Simulation summary

o-HfO₂ (space group Pca2₁), Ti_Hf defect, net spin moment: 0 μB for charge 0, 1 μB for charge -1 / DD-r2SCAN / acceptor level (0/1−) above E_v 4.01 eV / acceptor level (0/1−) below E_c 2.87 eV
decomposition of surface-bound RuF₂ to surface-bound RuF and fluorine adatom on Ru(0001) / rev-vdW-DF2 / breaking Ru-F bond distance at the TS 2.54 angstrom / TS imaginary mode frequency with a frozen slab (absolute value) 143 cm^-1 / net QTAIM charge on the adsorbate in the transition state -0.65 e / ZPE difference between transition state and initial state -0.02 eV
non-crystalline SiO₂ with 4.1 surface OH groups per square nanometer, reaction Al(iBu)3 → AlC8H18* + C4H9* (Al(iBu)3 = triisobutylaluminium), cell footprint 1.45 nm² / optB88-vdW//r2SCAN+rVV10 (remark: r2SCAN+rVV10 missed its lab check on barriers; one patch of a glass that a learned potential made; the slab has a lower form) / activation barrier from the adsorbed state 1.23 eV / energy of the transition state with respect to the separated reactants -0.44 eV
reaction Mo((CH3)3CN)2(N(CH3)2)2* + O* → Mo(CH3C(CH2)(CH3)N)((CH3)3CN)(N(CH3)2)2* + OH* on Mo(321) / harmonic transition-state theory on RPBE//rev-vdW-DF2 / log10 of the forward reaction rate per site in s⁻¹ at unit coverages and 200 °C -13.0 / log10 of the forward reaction rate per site in s⁻¹ at unit coverages and 300 °C -8.8 / log10 of the forward reaction rate per site in s⁻¹ at unit coverages and 400 °C -5.9 / log10 of the reverse rate coefficient in s⁻¹ per surface site at 300 °C, for unit coverages of the reacting species -8.3